Calculations on a Cd<sub>3</sub>Zr gate on a-HfO<sub>2</sub> with DFT (r2SCAN) (remark: a learned potential made the glass; this method failed a lab check: effective work function on HfO₂) yield an eWF of 3.694 eV.
Calculations on Pnma SrV2O6(001) on I4/mmm Li2CN2(101) with r²SCAN+rVV10 with HSE06 band edges yield a valence band lineup (SrV<sub>2</sub>O<sub>6</sub> measured from Li<sub>2</sub>CN<sub>2</sub>) of -2.76 eV and a conduction band lineup (SrV<sub>2</sub>O<sub>6</sub> measured from Li<sub>2</sub>CN<sub>2</sub>) of -3.48 eV.
With a dielectric-dependent hybrid with spin–orbit coupling, we obtain for the Sr<sub>0.5</sub>Pb<sub>0.5</sub>Hf<sub>0.25</sub>Ti<sub>0.75</sub>O<sub>3</sub>/potassium tantalate heterojunction, pseudomorphic on KTaO<sub>3</sub>(001) (remark: this method failed a lab check: barrier for electrons) a conduction band lineup (KTaO<sub>3</sub> measured from Sr<sub>0.5</sub>Pb<sub>0.5</sub>Hf<sub>0.25</sub>Ti<sub>0.75</sub>O<sub>3</sub>) of 0.030 eV.
Calculations on an Os<sub>3</sub>Y gate on a-HfO<sub>2</sub> with DFT (r2SCAN) (remark: a learned potential made the glass) yield a metal work function after separation from the dielectric of 3.097 eV and an unrelaxed W<sub>ad</sub> of 3.533 J m-2.
With DFT (r2SCAN), we obtain for a film of a-La<sub>0.8</sub>Si<sub>0.2</sub>O<sub>1.6</sub> on silicon (remark: a learned potential made the glass; this method failed its lab check) a mass density of the insulator of 5.597 g/cm³ and an insulator ε<sub>∞</sub> of 3.793.
With r²SCAN with HSE06 band edges, we obtain for molybdenum/aluminum phosphide (001) (remark: this method failed a lab check: a barrier's change between two contacts on one III–V crystal; this method failed a lab check: a barrier's change between two nitrides or other such compounds on Si or Ge) an n-type SBH of 0.58 eV and a p-type SBH of 1.68 eV.
Calculations on Pt<sub>6</sub>Si<sub>5</sub>(001)/lanthanum vanadate (010) with r²SCAN+rVV10 (remark: this method failed a lab check: work of separation) yield an ideal work of separation (W<sub>sep</sub>) of 0.98 J m-2.
Calculations on NbPt<sub>2</sub>/β-Ga<sub>2</sub>O<sub>3</sub>(100) with DFT (r2SCAN) yield an interfacial energy σ of 1.58 J m-2.